Formula  System  Functional  Remark  log10 of the equilibrium site occupancy (fraction of sites) by the intact molecule at 250 °C, neglecting reactions
SiOCH model surface of methylated a-SiO2 (2.8 Si-CH3/nm², 1.4 OH/nm²)  H2 adsorbed on a full inhibitor layer of CF3COOH (bound by CF3COOH + OH* → C2O2F3* + H2O; 0.7 per nm²), cell footprint 1.45 nm², gas pressure set to 10 Pa  transition-state theory on optB88-vdW//r2SCAN+rVV10  r2SCAN+rVV10 missed its lab check on layers' densities and losses; one patch of a glass that a learned potential made; the slab may have a lower form  -6.3
a-Si3N4 surface bearing 4.3 NH2 groups and 4.3 NH groups per nm²  dicarbonyl(methylcyclopentadienyl)(nitrosyl)molybdenum adsorbed on a full inhibitor layer of acetylacetone (enol) (bound by Hacac + NH2* → C5H7O2* + NH3; 3.4 per nm²), less one molecule per cell,, cell footprint 1.16 nm², gas pressure set to 10 Pa  transition-state theory on r2SCAN+rVV10  not checked against measurements; one patch of a glass that a learned potential made; the slab has a lower form; with estimated vibrations  -6.9